{"compound": "V5Mo4Cr", "space_group": "P4/mmm", "method": "DFT-r2SCAN", "mean interband ε2 from 800 to 2500 nm": 40}